Compound	System	Method	Remark	Result
NH2O⁻ attack on a Si(OH)2F-OSiH3 cluster representing SiO2 with Si–O bond rupture in aqueous medium	3 further explicit waters, etchant at 1 mol/L, associative path	LC-ωPBE-D3(BJ)/SMD//B3LYP-D4	this method missed its lab check; the change with temperature is unreliable	log10 k (Eyring, per bond, k in s⁻¹, 80 °C, 1 M etchant) 2.6
aqueous cleavage of the Si-Ge bond of Si(OSiH3)3-GeH3 (a cluster model of SiGe under its native oxide) by F⁻	3 further explicit waters, etchant at 1 mol/L, associative path	PBE0-D3(BJ)/SMD//B3LYP-D4	this method missed its lab check; the change with temperature is unreliable; rough, as its top isn't a saddle; ωB97M-V's barriers for Ge and SiGe are far above those from measured etch rates	log10 k (Eyring, per bond, k in s⁻¹, 80 °C, 1 M etchant) 3.2
Ge–Ge bond oxidation by H2O2 in water (GeH(GeH3)(SiH3)-GeH3 cluster model of SiGe)	3 further explicit waters, etchant at 1 mol/L, one-step oxidation	ωB97M-V/C-PCM//B3LYP-D4	this method missed its lab check; the change with temperature is unreliable; B3LYP-D4 and ωB97M-V disagree, so the saddle may be misplaced; probably too high, as this functional overestimates saddles with a long O-O bond; ωB97M-V's barriers for Ge and SiGe are far above those from measured etch rates	log10 k (Eyring, per bond, k in s⁻¹, 80 °C, 1 M etchant) -16.1
aqueous cleavage of the Si-C bond of Si(OH)2-CH2 in the ring Si(OH)2CH2(SiH2CH2)2 (a cluster model of SiC or SiCO) by F⁻	3 further explicit waters, etchant at 1 mol/L, associative path	r2SCAN-D4/SMD//B3LYP-D4	this method missed its lab check; the change with temperature is unreliable	log10 k (Eyring, per bond, k in s⁻¹, 80 °C, 1 M etchant) -9.1
Si–N bond cleavage by H3PO4 together with H3O⁺ in the silicon nitride cluster model Si(NH2)3-NH2 in aqueous solution	3 further explicit waters, etchant at 1 mol/L, its parts already together, associative path	ωB97M-V/C-PCM//B3LYP-D4	this method missed its lab check; the change with temperature is unreliable; probably overstates the barrier, as another protonated group would leave first; ωB97M-V's Si-N barriers are far below those from measured etch rates	common logarithm of the transition-state theory (TST) rate per bond per second with 1 molar pre-associated etchant at 80 °C -0.4; common logarithm of the transition-state theory (TST) rate per bond per second with 1 molar pre-associated etchant at 160 °C 1.9
aqueous cleavage of the Si-Si bond of SiH3-SiH3 (a cluster model of silicon) by OH⁻ with N(CH3)4⁺	3 further explicit waters, etchant at 1 mol/L, its parts already together, associative path	PBE0-D3(BJ)/SMD//B3LYP-D4	this method missed its lab check; the change with temperature is unreliable	common logarithm of the transition-state theory (TST) rate per bond per second with 1 molar pre-associated etchant at 80 °C 4.8
F⁻-induced Si–Si bond scission in the silicon model cluster Si(SiH3)2(OH)–SiH3 in water	4 further explicit waters, etchant at 1 mol/L, associative path	PBE0-D3(BJ)/SMD//B3LYP-D4	this method missed its lab check; the change with temperature is unreliable	log10 k (Eyring, per bond, k in s⁻¹, 80 °C, 1 M etchant) 0.5
the aqueous cleavage of the Si-O bond of Si(OH)3-OHf(OH)3 (a cluster model of a silicate of Hf) by OH⁻	3 further explicit waters, etchant at 1 mol/L, associative path	r2SCAN-D4/SMD//B3LYP-D4	this method missed its lab check; the change with temperature is unreliable; the metal has fewer neighbors than in many solids, so may react far more easily than its film; the metal may hold too few waters; forms with a further bridge, which can be much lower, were left out	log10 k (Eyring, per bond, k in s⁻¹, 80 °C, 1 M etchant) 0.7
silicon–hydrogen bond cleavage by the OH⁻ ion in water for silicon modeled as a SiH(SiH3)2-H cluster	4 further explicit waters, etchant at 1 mol/L, associative path	ωB97M-V/C-PCM//B3LYP-D4	this method missed its lab check; the change with temperature is unreliable	log10 k (Eyring, per bond, k in s⁻¹, 80 °C, 1 M etchant) 1.2
aqueous cleavage of the Si-O bond of Si(OSi(OH)3)(OH)2-OSi(OH)3 (a cluster model of SiO2) by HF2⁻	3 further explicit waters, etchant at 1 mol/L, associative path	r2SCAN-D4/SMD//B3LYP-D4	this method missed its lab check; the change with temperature is unreliable	log10 k (Eyring, per bond, k in s⁻¹, 80 °C, 1 M etchant) 6.4
aqueous cleavage of the Si-O bond of Si(CH3)2-O in the ring Si(CH3)2O(SiH2O)2 (a cluster model of a low-k organosilicate) by water (helped by H3PO4)	3 further explicit waters, etchant at 1 mol/L, direct path with no adduct	r2SCAN-D4/SMD//B3LYP-D4	this method missed its lab check; the change with temperature is unreliable	log10 k (Eyring, per bond, k in s⁻¹, 80 °C, 1 M etchant) -2.1; log10 k (Eyring, per bond, k in s⁻¹, 160 °C, 1 M etchant) -1.2
aqueous-phase Si–H bond scission by H2O with HF assistance in the Si model cluster Si(SiH3)3-H	3 further explicit waters, etchant at 1 mol/L, associative path	LC-ωPBE-D3(BJ)/SMD//B3LYP-D4	this method missed its lab check; the change with temperature is unreliable	log10 k (Eyring, per bond, k in s⁻¹, 80 °C, 1 M etchant) -9.2
aqueous reaction in which water, with the help of ethane-1,2-diamine, splits the Si–C bond of Si(OH)3–CH3 (a cluster model of a low-dielectric-constant organosilicate)	3 further explicit waters, etchant at 1 mol/L, associative path	ωB97M-V/C-PCM//B3LYP-D4	this method missed its lab check; the change with temperature is unreliable	log10 k (Eyring, per bond, k in s⁻¹, 80 °C, 1 M etchant) -11.0
water attack on cluster-modeled SiGe (Si(GeH3)2(OH)-GeH3) with Si-Ge bond rupture in aqueous solution	3 further explicit waters, in pure water, associative path	PBE0-D3(BJ)/SMD//B3LYP-D4	this method missed its lab check; the change with temperature is unreliable; a lower path may exist; ωB97M-V's barriers for Ge and SiGe are far above those from measured etch rates	log₁₀(k_TST/s⁻¹) per bond (pure H₂O, 80 °C) -1.8; log₁₀(k_TST/s⁻¹) per bond (pure H₂O, 160 °C) -0.7
Ge(SiH3)2(OH)-H + H2O (aqueous Ge-H cleavage, SiGe cluster model)	3 further explicit waters, in pure water, direct path with no adduct	r2SCAN-D4/SMD//B3LYP-D4	this method missed its lab check; the change with temperature is unreliable; ωB97M-V's barriers for Ge and SiGe are far above those from measured etch rates	log₁₀(k_TST/s⁻¹) per bond (pure H₂O, 80 °C) -9.0; log₁₀(k_TST/s⁻¹) per bond (pure H₂O, 160 °C) -6.6
the aqueous oxidation of the Ge-Si bond of Ge(OH)2F-SiH3 (a cluster model of SiGe) by HO2⁻	3 further explicit waters, etchant at 1 mol/L, multistep oxidation	r2SCAN-D4/SMD//B3LYP-D4	this method missed its lab check; the change with temperature is unreliable; ωB97M-V's barriers for Ge and SiGe are far above those from measured etch rates	log10 k (Eyring, per bond, k in s⁻¹, 80 °C, 1 M etchant) 6.4
breaking of the Si-N bond by OH⁻(aq) in SiN_x modeled as the cluster Si(NHSiH3)2(NH2)-NH2	3 further explicit waters, etchant at 1 mol/L, associative path	ωB97M-V/C-PCM//B3LYP-D4	this method missed its lab check; the change with temperature is unreliable; ωB97M-V's Si-N barriers are far below those from measured etch rates	log10 k (Eyring, per bond, k in s⁻¹, 80 °C, 1 M etchant) 2.1
Si-H cleavage reaction between the F⁻ anion and silicon in aqueous media (cluster model: SiH(SiH3)2-H)	2 further explicit waters, etchant at 1 mol/L, associative path	DLPNO-CCSD(T)/CBS//B3LYP-D4 plus ωB97M-V/SMD solvation	this method missed its lab check; the change with temperature is unreliable	log10 k (Eyring, per bond, k in s⁻¹, 80 °C, 1 M etchant) -6.0
Si–O scission (cluster: Si(CH3)2(OH)-OH, model for: low-k SiCOH, etchant: aq. F⁻)	3 further explicit waters, etchant at 1 mol/L, associative path	PBE0-D3(BJ)/SMD//B3LYP-D4	this method missed its lab check; the change with temperature is unreliable	log10 k (Eyring, per bond, k in s⁻¹, 80 °C, 1 M etchant) -3.2
reaction Ge(GeH3)(OH)2-GeH3 + NH2O⁻ (Ge-Ge cleavage, aqueous, Ge cluster model)	3 further explicit waters, etchant at 1 mol/L, associative path	PBE0-D3(BJ)/SMD//B3LYP-D4	this method missed its lab check; the change with temperature is unreliable; ωB97M-V's barriers for Ge and SiGe are far above those from measured etch rates	log10 k (Eyring, per bond, k in s⁻¹, 80 °C, 1 M etchant) 1.1
aqueous cleavage of the Ge-Si bond of GeH-Si at a corner of a ten-atom cage cut from silicon and capped with H, as on a (111) face, with Si elsewhere (a cluster model of SiGe) by F⁻	3 further explicit waters, etchant at 1 mol/L, direct path with no adduct	r2SCAN-D4/SMD//B3LYP-D4	this method missed its lab check; the change with temperature is unreliable; ωB97M-V's barriers for Ge and SiGe are far above those from measured etch rates	log10 k (Eyring, per bond, k in s⁻¹, 80 °C, 1 M etchant) -13.9
aqueous cleavage of the Si-O bond of Si(C3H7)(OH)2-OSiH3 (a cluster model of a low-k film or a silane's monolayer) by OH⁻	3 further explicit waters, etchant at 1 mol/L, associative path	ωB97M-V/C-PCM//B3LYP-D4	this method missed its lab check; the change with temperature is unreliable	log10 k (Eyring, per bond, k in s⁻¹, 80 °C, 1 M etchant) 4.7
the aqueous cleavage of the Sn-O bond of Sn(OH)3-OZn(OH)(H2O)2 (a cluster model of an oxide of In, Ga, Zn or Sn, such as IGZO or ITO) by H3PO4	3 further explicit waters, etchant at 1 mol/L, a path on which the metal first binds the new group	r2SCAN-D4/SMD//B3LYP-D4	this method missed its lab check; the change with temperature is unreliable; the metal has fewer neighbors than in many solids, so may react far more easily than its film; the metal may hold too few waters; ωB97M-V's barriers on metals are below measured ones; forms with a further bridge, which can be much lower, were left out	log10 k (Eyring, per bond, k in s⁻¹, 80 °C, 1 M etchant) 3.7; log10 k (Eyring, per bond, k in s⁻¹, 160 °C, 1 M etchant) 5.1
aqueous oxidation of the Si-C bond of Si(OH)3-CH3 (a cluster model of a low-k organosilicate) by HO2⁻	3 further explicit waters, etchant at 1 mol/L, multistep oxidation	LC-ωPBE-D3(BJ)/SMD//B3LYP-D4	this method missed its lab check; the change with temperature is unreliable	log10 k (Eyring, per bond, k in s⁻¹, 80 °C, 1 M etchant) -10.7
the aqueous cleavage of the Si-O bond of Si(OH)2F-OSi(OH)3 (a cluster model of SiO2) by H3PO4 with H3O⁺	3 further explicit waters, etchant at 1 mol/L, its parts already together, associative path	PBE0-D3(BJ)/SMD//B3LYP-D4	this method missed its lab check; the change with temperature is unreliable	common logarithm of the transition-state theory (TST) rate per bond per second with 1 molar pre-associated etchant at 80 °C 3.4; common logarithm of the transition-state theory (TST) rate per bond per second with 1 molar pre-associated etchant at 160 °C 3.0
breaking of the Si-N bond by HF2⁻(aq) in SiN_x modeled as the cluster Si(NH2)2F-NH2	3 further explicit waters, etchant at 1 mol/L, associative path	ωB97M-V/C-PCM//B3LYP-D4	this method missed its lab check; the change with temperature is unreliable; ωB97M-V's Si-N barriers are far below those from measured etch rates	log10 k (Eyring, per bond, k in s⁻¹, 80 °C, 1 M etchant) 3.6
aqueous cleavage of the Sn-O bond of Sn(OH)3-OIn(OH)2(H2O) (a cluster model of an oxide of In, Ga, Zn or Sn, such as IGZO or ITO) by oxalic acid	3 further explicit waters, etchant at 1 mol/L, a path on which the metal first binds the new group	ωB97M-V/C-PCM//B3LYP-D4	this method missed its lab check; the change with temperature is unreliable; the metal has fewer neighbors than in many solids, so may react far more easily than its film; the metal may hold too few waters; ωB97M-V's barriers on metals are below measured ones; forms with a further bridge, which can be much lower, were left out	log10 k (Eyring, per bond, k in s⁻¹, 80 °C, 1 M etchant) 1.8
aqueous cleavage of the Si-O bond of Si(CH2NH2)(OH)2-OSiH3 (a cluster model of a low-k film or a silane's monolayer) by HF	3 further explicit waters, etchant at 1 mol/L, associative path	r2SCAN-D4/SMD//B3LYP-D4	this method missed its lab check; the change with temperature is unreliable	log10 k (Eyring, per bond, k in s⁻¹, 80 °C, 1 M etchant) 5.5
the aqueous cleavage of the Si-O bond of Si(OH)2F-OSiH3 (a cluster model of SiO2) by acid hydrolysis with H3O⁺	3 further explicit waters, etchant at 1 mol/L, associative path	DLPNO-CCSD(T)/CBS//B3LYP-D4 plus ωB97M-V/SMD solvation	this method missed its lab check; the change with temperature is unreliable; probably too high, as the hydronium must stay beside the bond	log10 k (Eyring, per bond, k in s⁻¹, 80 °C, 1 M etchant) -3.1; log10 k (Eyring, per bond, k in s⁻¹, 160 °C, 1 M etchant) -2.3
the aqueous cleavage of the Si-O bond of Si(CH2Cl)(OH)2-OSiH3 (a cluster model of a low-k film or a silane's monolayer) by F⁻	3 further explicit waters, etchant at 1 mol/L, associative path	ωB97M-V/C-PCM//B3LYP-D4	this method missed its lab check; the change with temperature is unreliable	log10 k (Eyring, per bond, k in s⁻¹, 80 °C, 1 M etchant) 2.8
Si-H bond cleavage in Si(SiH3)2(OH)-H (Si cluster model) by aqueous HF	3 further explicit waters, etchant at 1 mol/L, associative path	LC-ωPBE-D3(BJ)/SMD//B3LYP-D4	this method missed its lab check; the change with temperature is unreliable	log10 k (Eyring, per bond, k in s⁻¹, 80 °C, 1 M etchant) 1.3
HBr-mediated Ge–Te bond scission in the GeTe model cluster GeH2(OH)-TeGeH3 in water	3 further explicit waters, etchant at 1 mol/L, its parts already together, direct path with no adduct	ωB97M-V/C-PCM//B3LYP-D4	this method missed its lab check; the change with temperature is unreliable; the vibrations don't confirm a saddle	common logarithm of the transition-state theory (TST) rate per bond per second with 1 molar pre-associated etchant at 80 °C 0.9